hybrid DFT (HSE06) predicts that a neutral Pd vacancy (next to 8 Pd and 6 Sn) in Mn2Pd7Sn3 (space group I4/mmm) (24-atom cell) has a density of states within about 0.4 eV of the Fermi level of 0.323 states/eV per atom, a spin polarisation near the Fermi level of -2.01 %, a net spin moment of the cell of 18.34 μB and a largest spin moment on one atom of 4.491 μB.

DFT-PBEsol predicts that Vac_Al× (12-fold site) in LuFe4Al8 (space group I4/mmm) (26 atoms/cell) has a density of states within about 0.4 eV of the Fermi level of 0.651 states/eV per atom, a spin polarisation near the Fermi level of -22.87 %, a net spin moment of the cell of 10.23 μB and a largest spin moment on one atom of 1.436 μB.

AM05 predicts that Mn_Ni (site 3 of 4) in Ni4In3Bi3 (space group Pm) (25% Mn doping) has a density of states within about 0.4 eV of the Fermi level of 0.638 states/eV per atom, a spin polarisation near the Fermi level of -15.24 %, a net spin moment of the cell of 3.553 μB and a largest spin moment on one atom of 3.197 μB.

DFT (r2SCAN) gives Ag_Rh in RhPdCuIn (space group F-43m) (substituted fraction x = 1/8) a density of states within about 0.4 eV of the Fermi level of 0.296 states/eV per atom.

DFT (r2SCAN) gives Pb substituting for Ga in La2Ag3GaAl4 (space group P-4m2) (1 in 4) a density of states within about 0.4 eV of the Fermi level of 0.418 states/eV per atom.

rMS-RPBEl gives Pb_Au in Ca2AuAg (space group Fm-3m) (substituted fraction x = 1/8) a density of states within about 0.4 eV of the Fermi level of 0.562 states/eV per atom.

HSE12s gives W_Pt× (site 1 of 2) in WMo5Ir4Pt2 (space group Pmm2) (48 atoms/cell) a density of states within about 0.4 eV of the Fermi level of 0.549 states/eV per atom.

vdW-DF2 predicts that N_i× in CaPdIn5 (space group P4/mmm) (28 atoms/cell) has a density of states within about 0.4 eV of the Fermi level of 0.389 states/eV per atom.